Simulation summary

CaPt5 (P6/mmm, #191) by PET-OMAD-S (machine-learned potential) → average volume per atom 17.8 Å^3/atom
Lu3AlO6 (Cm, #8) by MACE-MPA-0 (machine-learned potential) → bulk elastic modulus 74 GPa
C(111) surface (Fd-3m, #227), H-terminated 10.3 Å slab by HSE06@PBE → theoretical direct gap E_g,dir 3.437 eV [observed: bulk C (diamond, Fd-3m): smallest direct gap = 7.3 eV (298 K)]
LiGaCl4 (C2/m), sheet, 3 layers by PBE+D3(BJ) → EA 4.49 eV
SiO2(010) surface (Cc, #9), 13.2 Å thick film by HSE06@PBE → theoretical VBM–CBM gap 3.50 eV [observed: bulk SiO2 (α-quartz, P3121): band gap = 8.9 eV]
antifluorite Be2B(111) surface, 10.6 Å thick film by GGA-PBE → WF 4.52 eV
Ga3Nb3N8 (Pm) by GGA-PBE → a 8.175 Å, lattice parameter b 3.344 Å, unit-cell parameter c 8.232 Å, density 4.979 g cm⁻³, ⟨d_NN⟩ 1.936 Å, ∠(a, c) of the conventional cell 117.2 °
BaSnGe2 (Cmcm) by PET-OMAD-S (machine-learned potential) → bulk elastic modulus 36 GPa
TiNbCN (R3m), neutral N vacancy, 28-atom cell, from the pure elements by PET-MAD-S 1.6 (machine-learned potential) → E_form 2.09 eV
MgZnTe2 (Pmn21), (100) surface, 4.5 Å film by PW91 → EA 2.73 eV
cubic Si3N4, neutral missing Si atom (4-fold site), 28 atoms/cell by GGA-PBE → mean outward NN displacement Δr around the defect 0.316 Å, max. displacement of host atoms 0.328 Å
Mg2CdO3(010) surface (Immm, #71), 9.0 Å thick film by GGA-PBE → VBM depth below vacuum 5.02 eV